Calculated properties

PET-OMat-S (machine-learned potential) predicts that a neutral La interstitial in LaSc3Zn4 (P4/mmm) (32-atom cell, from the pure elements) has a formation enthalpy of 3.23 eV.